First-principles data

We ran HSE06 on r²SCAN geometries on an O atom (bonded to 2 In and 1 Ga; 2.99 Å from the defect) at an O vacancy (charge 0; the missing O was bonded to 2 In and 1 Zn; nearest metals Zn at 1.6 Å, In at 1.9 Å, In at 2.5 Å, Ga at 3.0 Å and Ga at 3.5 Å) in low-density amorphous structure of InGaZnO4 at 4.75 grams per cubic centimetre (remark: such values missed their lab check; a learned potential made the glass) and found that its ¹⁷O C_Q is 4.85 MHz.
We ran rev-vdW-DF2 on the reaction RhO(hfac)* → Rh(hfac)* + O* on Rh(111) (hfac: hexafluoroacetylacetonate) (remark: this method puts whole depositions too far uphill) and found that its surface reaction energy ΔE, each adsorbate in its own cell is 0.21 eV.
We ran r²SCAN-D4//ωB97X-D3(BJ) on the gas-phase abstraction Ir(EtCp)(cod) + H → Ir(cyclo[C(CHCH3)CHCHCHCH])(cod) + H2 (cod: 1,5-cyclooctadiene) (remark: the same calculation in ωB97M-V missed its lab check on transition metals' reaction enthalpies) and found that its H(products) − H(reactants) at 298 K is -81.2 kJ mol⁻¹.
When the etch step (*Si)2(*SiCl)Si• + IF5(g) → (*Si)2(*SiCl)SiF + IF4(g) (the dangling bond taking F from IF5) on Cl-terminated Si(100)-(2×1), one Cl per dimer atom (1.18 nm² surface cell) is calculated with RPBE//r²SCAN+rVV10 (remark: r2SCAN+rVV10 missed its lab check on barriers; semilocal DFT tends to lower or remove radicals' barriers), the barrier height measured from the adsorbed state is -0.02 eV and the energy of the transition state relative to the isolated reactants is 0.19 eV.
We ran DD-PBE0 on HSE06 geometries on hafnium-site lanthanum in m-hafnium oxide (spin-3/2 center with charge +2 and roughly C1 symmetry) (remark: a lower, rearranged state exists) and found that its sum of Hf atomic spin populations is -0.10 electrons, its sum of La atomic spin populations is 0.04 electrons and its sum of O atomic spin populations is 3.06 electrons.
When wurtzite-phase AlN in which 2.08% vacancies on the cation sublattice are compensated by 2.08% vacancies on the nitrogen sublattice (Al47N47 cell at zero stress, uniform ferroelectric switching through the h-BN-like structure) is calculated with r²SCAN+rVV10 (remark: not checked against measurements), the energy barrier for polarization reversal is 172.6 meV per formula unit and the energy offset of the reversed-polarization state from the starting state, without dopant migration is -0.1 meV per formula unit.
We ran r²SCAN+rVV10 on a shorted capacitor of tetragonal (P4mm) BaTiO3 (001) between O-ended RuO2(110) electrodes (11 cation planes thick, ending in BaO, rutile RuO2 strained to fit the film, single domain, at the interface that the polarization points toward) (remark: not checked against measurements; an interface reacted) and found that its distance between the film's outermost cation plane and the first electrode plane is 1.99 Å, its first-layer buckling of the electrode is 0.18 Å, its total Bader charge in the interface-side half of the electrode slab is -1.76 e/nm², its mean Bader charge on the outermost oxygen atoms of the film is -1.18 e and its greatest out-of-plane protrusion of the film's O atoms past its interfacial cation layer is 1.08 Å.
We ran RPBE on rescaled rev-vdW-DF2 geometries on subsurface H migration toward the (110) surface of Cu (1.8 hydrogen atoms per square nanometer, reaching the best surface site from the best buried site no deeper than 2.15 Å) and found that its overall energy barrier without zero-point correction is 0.35 eV.
When a free-standing (101) film of 5 cation layers cut from tetragonal (P42/nmc) ZrO2 (indexed on a 3.6 × 3.6 × 5.2 Å cell, in-plane lattice relaxed, with areas as cut, bare) is calculated with one-shot HSE06 on r²SCAN+rVV10 orbitals and geometries (remark: this method missed its lab check; the k-mesh can miss a band edge), the mean bulk-based ionization potential (IP) of the top and bottom surfaces is 8.44 eV.
We ran rev-vdW-DF2 on substitutional Ta on the Ni site 4.4 Å below the Ni-terminated δ-Ni2Si(100) surface (axis convention b < a < c) (remark: this method missed its lab check on pure metals; the clean slab may be magnetic; run without spin, though it may be magnetic) and found that its Ta-on-Ni substitutional formation energy E_form with chemical potentials from the elemental solids (Ni ferromagnetic) is 1.02 eV.
We ran a mean-field microkinetic model on rev-vdW-DF2 (worse than guessing on published processes) on thermal ALD of CoSi2 on Si-terminated CoSi2(111) from CoCp(CO)2, then Si2Cl6, then H2 (doses: 10 Pa for 2 s then 100 Pa for 10 s then 100 Pa for 10 s, with 5 s purges) (remark: this model missed its lab check; growth from the precursor alone may be false; the model has no sink for the precursor's carbon, so any that stays limits growth; no growth of CoSi2, with solid C favoured; that may be false, as this functional puts deposition too far uphill) and found that its net Co deposition per ALD cycle at 100 °C is 0.00 atoms/nm², its net Si deposition per ALD cycle at 100 °C is 0.00 atoms/nm², its net Co deposition per ALD cycle at 200 °C is 0.016 atoms/nm², its net Si deposition per ALD cycle at 200 °C is 0.016 atoms/nm², its net Co deposition per ALD cycle at 300 °C is 0.11 atoms/nm² and its net Si deposition per ALD cycle at 300 °C is 0.11 atoms/nm².
When a Hf atom (bonded to 4 I, and to 3 O of the surface) of intact adsorbed HfI4 on hydroxylated α-Al2O3(0001), with 15.3 bridging OH per nm² (coverage 0.73 per nm²) is calculated with HSE06 ΔSCF on r²SCAN+rVV10 geometries (remark: not checked against measurements; less sure for a transition metal in a compound), the hafnium 4f7/2 core-electron binding energy shift (ΔCEBE) from Hf bonded to 4 I in gaseous HfI4 is -2.08 eV.
We ran RPBE//rev-vdW-DF2 on the reaction BBB* → B2* + B* on Ru(0001) and found that its E_a from the adsorbed reactant is 0.83 eV.
When F⁻ production by DEA to gas-phase NiOF with NiO as the neutral fragment is calculated with CCSD(T)//ωB97X-D3(BJ) (remark: not checked against measurements; some of this molecule's thresholds have a large triples correction), the minimum energy thermochemically required for the reaction at 0 K is 1.22 eV.
We ran PBEsol (partly with r²SCAN force constants) + T-matrix on Ru on B's site in BN [F-43m] (charge +1) (remark: not checked against measurements; the defect's scattering is probably a little low; a weak resonance can come from the cell's size; from a small supercell, whose images affect the defect strongly) and found that its resonance frequency for phonon scattering is 4.8 THz.
We ran CCSD(T)//ωB97X-D3(BJ) on gaseous Ag(PF3) (name: (trifluorophosphine)silver) (remark: not checked against measurements) and found that its IE_v is 7.05 eV, its ionization energy (adiabatic) is 6.44 eV, its EA (vertical) is 1.31 eV, its adiabatic EA is 1.59 eV and its E(neutral) − E(anion) at the anion's equilibrium geometry is 1.73 eV.